Computed values

PBEsol gives neutral Pt(Nb) in Cr3Si-type PtNb3 (32-atom simulation cell) a mean radial displacement of the defect's first coordination shell (positive outward) of -0.005 Å and a largest host-atom relaxation distance of 0.085 Å.

LDA predicts that a (100)-oriented NbTaAsP surface (Imm2, #44) (film thickness 8.3 Å) has a near-Fermi-level density of states (DOS, window half-width ≈ 0.2 eV) of 0.669 states/eV per atom.

LDA gives the (11-20) surface of InAlN2 (R-3m) (4.6 Å film) (remark: doubtful: it includes the strain energy of another functional's geometry) a surface energy σ of 2.3 J/m2.

PBEsol gives a (110)-oriented ordered TaGa0.5Al0.5 surface (Pmmm, #47) (film thickness 4.6 Å) a work function of 4.9 eV.

PBE+D3(BJ) gives a (11-20)-oriented CdMgSSe surface (P3m1, #156) (film thickness 4.2 Å) a CBM depth below vacuum of 3.4 eV.

PBE+D3(BJ) predicts that a neutral S-on-Sn antisite in HfSnS4 (P-3m1) (24-atom cell, from the pure elements) has an energy of formation of 2.8 eV.

PET-OMat-S (machine-learned potential) gives BiNiPdSb (P3m1, #156) a K0 of 90 GPa.

PBE gives SnSi5C4Ge2 (P3m1, #156) a near-Fermi-level density of states (DOS, window half-width ≈ 0.4 eV) of 0.158 states/eV per atom.

PBE predicts that F substituting for O (4-fold site) in NaLiNb2O6 (R3) (1 in 24) (remark: doubtful: it includes the strain energy of another functional's geometry) has a ΔE_sub of -0.2 eV.

PBEsol predicts that the (110) surface of CoNi2Si6 (Immm) (12.3 Å film) has an average nearest-neighbour interatomic distance of 2.290 Å, a height difference between the highest and lowest nuclei in the film of 10.61 Å and a shortest interatomic distance of 2.262 Å.

r2SCAN gives the (100) surface of LaIrSi3 (I4mm) (8.6 Å film) a work function of 4.1 eV.

LDA gives the (001) surface of orthorhombic PtSi (Pnma) (12.0 Å film) (remark: doubtful: it includes the strain energy of another functional's geometry) a surface energy σ of 1.8 J/m2.

HSE06 predicts that the (100) surface of HfSiSe (P4/nmm) (7.1 Å film) (remark: doubtful: the step to a band edge, which was taken from another method's bands, may not hold here) has a CBM depth below vacuum of 4.6 eV.

r2SCAN predicts that a (11-20)-oriented Al2In3AsSb4 surface (R3m, #160) (film thickness 6.7 Å) (remark: doubtful: it includes the strain energy of another functional's geometry) has a surface energy σ of 0.5 J/m2.

PBEsol gives a (100)-oriented CdAl2 surface (I4/mmm, #139) (film thickness 10.6 Å) (remark: doubtful: it includes the strain energy of another functional's geometry) a surface energy σ of 0.8 J/m2.

PBE predicts that Zn2Ga2InAlO8 (Pm, #6) (remark: doubtful: it includes the strain energy of another functional's geometry) has a formation energy from the elements of -1.8 eV atom⁻¹.